Cu2In2IrPtTi2 (P-4m2, #115) was studied in r2SCAN meta-GGA, where its permittivity at 633 nm (ε1) equals 1.2 and its permittivity at 633 nm (ε2) equals 24.

RaSrBiAt (R3m) was studied in r²SCAN+rVV10, where its field gradient Vzz (Bi) equals 11.1 ×10²¹ V/m², its field gradient's asymmetry (Bi) equals 0.00, its quadrupole coupling size (Bi) equals 113 MHz, its highest NQR line (Bi) equals 18.8 MHz, its field gradient Vzz (At) equals -9.30 ×10²¹ V/m² and its field gradient's asymmetry (At) equals 0.00.

Within r2SCAN meta-GGA, Ag6Zn6In (Immm) is found to have an elastic constant (C44) of 21.1 GPa, an elastic constant (C55) of 20.4 GPa and an elastic constant (C66) of 39.2 GPa.

YNi3Zn9 (C2/m) was studied in r2SCAN meta-GGA, where its plasma frequency equals 4.18 eV, its rms Fermi velocity equals 4.73 ×10⁵ m/s, its resistivity times mean free path equals 14.2 ×10⁻¹⁶ Ω m², its lowest plasma frequency equals 3.93 eV, its highest plasma frequency equals 4.49 eV and its resistivity times mean free path along best axis equals 12.8 ×10⁻¹⁶ Ω m².

Within r2SCAN meta-GGA, Ga8Ni3Zr3 (C2/m, #12) is found to have an interband ε2 (0.5 eV) of 57, an interband ε2 (0.75 eV) of 43, an interband ε2 (1 eV) of 40, an interband ε2 (1.25 eV) of 33, an interband ε2 (1.5 eV) of 26 and an interband ε2 (2 eV) of 24.

Within r2SCAN meta-GGA, La3PtIn (C2/m) is found to have a shear modulus of 13.2 GPa, a Young's modulus of 35.5 GPa, a Poisson ratio of 0.34, a density of 7.46 g/cm³, a hydrostatic bulk modulus of 36.8 GPa and a universal anisotropy index of 3.1.

Within r²SCAN+rVV10, C10H4O4Pb (P-1, #2) is found to have an electrons per atom (filled shells, Pb 6s) of 1.9, a band centre from the valence band top (filled shells, Pb 6s) of -5.31 eV, an electrons per atom (filled shells, Pb 6p) of 0.9, a band centre from the valence band top (filled shells, Pb 6p) of -3.24 eV, an electrons per atom (filled shells, H 1s) of 0.7 and a band centre from the valence band top (filled shells, H 1s) of -6.17 eV.

Within r2SCAN meta-GGA, AgAl3Y (I-4m2, #119) is found to have a volume of 19.6 Å³/atom.